{"formula": "gaseous AsF3", "case": "name: arsenic trifluoride", "xc": "ωB97X-D3(BJ)", "ZPE correction [eV]": 0.188}
{"formula": "gaseous Ru(PF3)4⁺", "case": "doublet, cation of: tetrakis(trifluorophosphine)ruthenium", "xc": "ωB97X-D3(BJ)", "ZPE correction [eV]": 1.225}
{"formula": "gaseous CoI2⁺", "case": "quintet, cation of: cobalt diiodide", "xc": "ωB97X-D3(BJ)", "remark": "a ground state's spin is unsure", "ZPE correction [eV]": 0.031}
{"formula": "gaseous CuCp(C2H4)⁻", "case": "doublet, rearranged, anion of: (cyclopentadienyl)(ethylene)copper", "xc": "ωB97X-D3(BJ)", "remark": "the ion is at best metastable", "ZPE correction [eV]": 3.575}
{"formula": "gaseous MoEtCl", "case": "name: chloro(ethyl)molybdenum", "xc": "ωB97X-D3(BJ)", "ZPE correction [eV]": 1.768}
{"formula": "gaseous AuMe⁺", "case": "doublet, cation of: methylgold", "xc": "ωB97X-D3(BJ)", "ZPE correction [eV]": 0.955, "lowest normal-mode frequency (harmonic) [cm-1]": 466, "maximum harmonic vibrational wavenumber [cm-1]": 3210}
{"formula": "gaseous Ru(acac)(cod)⁺", "case": "triplet, cation of: (acetylacetonato)(1,5-cyclooctadiene)ruthenium", "xc": "ωB97X-D3(BJ)", "ZPE correction [eV]": 8.143}
{"formula": "gaseous BiCl2⁺", "case": "singlet, cation of: bismuth dichloride", "xc": "ωB97X-D3(BJ)", "ZPE correction [eV]": 0.060}